| Formula | Space group | Theory | Result |
|---|---|---|---|
| ZnGa₂S₂Te₂ | No. 5 | DFT (PBEsol) | hole conductivity effective mass (directional harmonic mean) 0.229 mₑ; VRH shear modulus G 23.52 GPa; Young's modulus E in the Hill approximation 59.28 GPa; polycrystalline Poisson's ratio ν (Hill average) 0.260; longitudinal wave speed cL in a polycrystal 3.831 km/s |
| Sc3Al2GaN6 | P3m1 | r2SCAN meta-GGA | hole conductivity effective mass (directional harmonic mean) 4.023 mₑ |
| Li₂Ba₂ZrS₅ | No. 12 | r2SCAN meta-GGA | hole conductivity effective mass (directional harmonic mean) 0.684 mₑ |
| Rb2PoCl6 | Fm-3m | r2SCAN meta-GGA | hole conductivity effective mass (directional harmonic mean) 2.162 mₑ |
| Rb₂Li₂CaZnSe₄ | No. 21 | SCAN+rVV10 | hole conductivity effective mass (directional harmonic mean) 0.951 mₑ |
| PdSe₂Br₂Cl₄ | No. 2 | r2SCAN+D3(BJ) | hole conductivity effective mass (directional harmonic mean) 1.563 mₑ |
| In₃Al₂P₅ | No. 119 | DFT (PBEsol) | hole conductivity effective mass (directional harmonic mean) 0.229 mₑ; VRH shear modulus G 36.82 GPa; Young's modulus E in the Hill approximation 94.87 GPa; elastic stiffness c11 132.2 GPa; elastic stiffness c12 34.60 GPa |
| Sn₅GeS₂Se₂Te₂ | No. 8 | r2SCAN meta-GGA | hole conductivity effective mass (directional harmonic mean) 0.114 mₑ; largest normal-mode wavenumber at the simulation cell's Brillouin-zone center 216.3 1/cm |